Within HISS, a F_i-Cl_C pair in 4H-silicon carbide (on the hexagonal site of C, net spin 1 μB at charge +1 and 0 μB at charge 0) (remark: this method missed its lab check) is found to have a transition level above valence band (+1/0) of 2.94 eV and a transition level below conduction band (+1/0) of 0.74 eV.

An In atom (with a share of the trapped electrons; neighbours O at 2.12, 2.17, 2.25 and 2.30 Å; nearest metal In at 2.85 Å; 4.11 Å from the defect) at interstitial H (charge -1; as a hydroxyl; nearest metals Zn at 2.5 Å, In at 2.5 Å, Zn at 2.6 Å, In at 2.7 Å and Zn at 2.7 Å) in amorphous indium zinc oxide with an atomic In:Zn ratio of 1:3 was studied in HSE06 on r2SCAN geometries (remark: such values missed their lab check, which had only other elements; a learned potential made the glass; it may ionize in a larger cell; metals trap two of the electrons, and in HSE06 such forms are almost never as stable as charge +1; the sign means little, as η is near 1), where its quadrupole coupling C_Q of ¹¹⁵In equals 259 MHz and its field-gradient asymmetry η equals 0.85.

The reaction AsH3(g) + Cl* → AsH2* + HCl(g) (exchange with a surface group; the molecule's H atom bonds to the surface group's Cl atom, and the rest of the molecule stays on the surface) at a surface In atom on otherwise bare InAs(110) (a neighbouring As bears H, 1.57 nm² cell) was studied in ωB97M-V//r2SCAN+rVV10 (remark: not checked against measurements), where its adsorption energy before reaction (negative if bound) equals -0.61 eV and its reaction energy (from the separated reactants to the separated products) equals 0.84 eV.

Within r2SCAN-D4//ωB97X-D3(BJ), the gas-phase dissociation AsMe2(OiPr) → AsMe2 + OiPr (remark: not checked against measurements) is found to have a bond dissociation energy at 0 K of 2.92 eV.

Within ωB97M-V//ωB97X-D3(BJ), the gas-phase dissociative ionization e⁻ + Te(NEtMe)2 → Te(NEtMe)⁺ + NEtMe + 2 e⁻ (remark: not checked against measurements; a ground state's spin is unsure; spin-contaminated) is found to have a thermochemical threshold energy at 0 K of 9.11 eV.

Within PBEsol ΔSCF on r2SCAN+rVV10 geometries, a Cl atom (in Cl5Si2; bonded to Si; Cl-Si 2.08 Å) of reacted Si2Cl6 (split into Cl5Si2 (on Cu) and Cl (on Cu)) on bare Cu(100) (coverage 0.99 per nm²) (remark: not checked against measurements; other products may be lower) is found to have a core-level Cl 2p3/2 binding-energy shift (relative to Cl bonded to Si in gaseous Si2Cl6, after adding the adsorbate-free surface's work function) of -2.03 eV.

the aqueous [WO2F3(H2O)]⁻,H⁺/[WOF3(OH)(H2O)]⁻ couple (one e⁻) was studied in ωB97M-V/SMD//B3LYP-D4 with no outer waters (remark: this method missed its lab check; the method's mean absolute error on like measurements is 0.49 V), where its standard reduction potential vs SHE equals -0.41 V.

O3 on the monoclinic ZrO2(-111) facet, hydroxylated with 2.3 terminal and 2.3 bridging OH per nm² and carrying 2.3 H2O per nm² (coverage 0.75 per nm², intact) was studied in r2SCAN+rVV10, where its deformation energy of the surface equals 0.14 eV, its deformation energy of the adsorbate equals 0.05 eV, its interaction energy of the deformed adsorbate and surface equals -1.05 eV, its nonlocal dispersion term of the adsorption energy equals -0.25 eV, its zero-point energy change on adsorption equals 0.05 eV and its highest harmonic wavenumber of the adsorbate equals 1153 cm-1.

A N_i-P_N pair in gallium nitride (charge 0, spin 1/2, about Cs symmetry) was studied in hybrid DFT (HSE06), where its net spin on all the Ga atoms equals 0.07 electrons, its net spin on all the N atoms equals 0.33 electrons and its net spin on all the P atoms equals 0.60 electrons.

Within DD-PBE0 on HSE06 geometries, a Cu_i-C_O pair in α-quartz silica (P3_221) (charge +2, spin 1/2, about C1 symmetry, nucleus: Si with 3 O at 1.59 to 1.60 Å and 1 C at 1.85 Å, 1.85 Å from the atom with the most spin) (remark: may be spin-contaminated; the isotropic part lacks core polarization) is found to have an isotropic ²⁹Si hyperfine coupling a of 40.0 MHz and an axial ²⁹Si hyperfine coupling b (A∥ = a + 2b) of -2.80 MHz.

Within r2SCAN+rVV10, a B atom (in B2H5; bonded to 3 H and B, and to N of the surface; B-B 1.85 Å, B-surface N 1.59 Å) of reacted B2H6 (split into B2H5 (on N and Si) and H (on Si)) on clean β-Si3N4(0001) slab (coverage 0.67 per nm²) (remark: the surface is metastable, as it has a lower form; other products may be lower) is found to have a shortest bond length B-H of 1.18 Å, a longest bond length B-H of 1.36 Å and a height above the adsorbate-free surface's top heavy atom of 1.1 Å.

A surface Ir atom (bonded to H and 9 Ir; level with the adsorbate-free surface's top heavy atom; one of 2 alike) beside the adsorbed product of the step AlHMe2 → AlMe2* + H* on bare Ir(111) surface (coverage 0.98 per nm²) was studied in r2SCAN on r2SCAN+rVV10 geometries (remark: the product may have lower forms), where its Bader charge of Ir (ground state) equals -0.04 e and its Bader charge of Ir (with the core hole, counting its charge) equals -0.19 e.

Within r2SCAN+rVV10//rev-vdW-DF2, the reaction HfCpCl2* → HfCpCl* + Cl* on Hf/N-terminated HfN(100) (remark: the same calculation in rev-vdW-DF2 missed its lab check) is found to have an activation barrier from the adsorbed reactant of 0.44 eV.

a vacuum-separated HfO2 (010) slab containing 6 cation planes and constructed from the non-centrosymmetric orthorhombic structure (space group Pca2_1) (polar axis c, 2×1 cell, bare, doped with 1 Al for Hf and 1 interstitial H per 53 Å² cell, dopants in the middle layers) was studied in one-shot HSE06 on r2SCAN+rVV10 orbitals and geometries (remark: not checked against measurements), where its solution energy (taking up corundum and H2O and giving off monoclinic HfO2) equals 0.521 eV per Al.

Within ωB97X-D3(BJ), gaseous TiEt4⁺ (doublet, rearranged, cation of: tetraethyltitanium) is found to have a zero-point energy of 6.951 eV.

an unsupported (100) nanosheet comprising 6 cationic layers of orthorhombic Pbcn-HfO2 (indexed on a 4.9 × 5.7 × 5.2 Å cell, at -3% biaxial strain, bare) was studied in HSE06 on r2SCAN+rVV10 geometries (remark: not checked against measurements; it may have no barrier to the lower form; only metastable; the k-mesh can miss a band edge), where its electron affinity (from the bulk band edge, face with the higher vacuum level) equals 2.22 eV and its electron affinity (from the bulk band edge, face with the lower vacuum level) equals 1.98 eV.